Calculated properties

1T-HfS2 (space group P-3m1), -1% uniaxial strain along [1-100] by PBE+D3(BJ) (remark: doubtful) -> average electron effective mass 0.52 mₑ
ordered Sn$_{0.1}$Si$_{0.4}$Ge$_{0.5}$ (space group I$\bar{4}$, #82), +1% uniaxial deformation along [001], cell otherwise fixed by r²SCAN -> average electron effective mass 0.26 mₑ
ordered W$_{0.75}$Mo$_{0.25}$S$_{0.5}$Se$_{1.5}$ (space group P3m1, #156) by GFN1-xTB (tight binding) -> average electron effective mass 0.81 mₑ
SiGeO4 (space group P63mc) by GGA-PBE -> average electron effective mass 0.47 mₑ
Ta3VO10 (space group Amm2), on the lattice of Ta3NbO10 by r²SCAN (remark: doubtful) -> average electron effective mass 2.22 mₑ
Sr$_{3}$HfSnO$_{7}$ (space group I4mm, #107), (001) in-plane biaxial strain of +2.25% by revPBE -> average electron effective mass 0.48 mₑ
CaZn$_{3}$S$_{4}$ (space group Amm2, #38) by PBEsol+D3 -> average electron effective mass 0.19 mₑ
W$_{2}$MoTe$_{2}$SSe$_{3}$, atomically thin sheet, -0.75% in-plane biaxial strain by GGA-PBE (remark: doubtful) -> average electron effective mass 0.61 mₑ